monoclinic hafnia, carbon–scandium defect pair (C_O–Sc_Hf), charge +1, spin 1, on the O site with 3 Hf at a mean 2.08 Å, about C1 symmetry, nucleus: O with 1 C at 1.32 Å, 1 Sc at 2.19 Å and 2 Hf at 2.32 to 2.76 Å, 1.32 Å from the atom with the most spin; r2SCAN on HSE06 geometries (remark: the ground state is unsure; in a test radical the isotropic part was over 25% off the all-electron value); isotropic hyperfine parameter a for ¹⁷O: -24.3 MHz; ¹⁷O anisotropic HFCC A_aniso (A∥ = A_iso + 2A_aniso): 10.7 MHz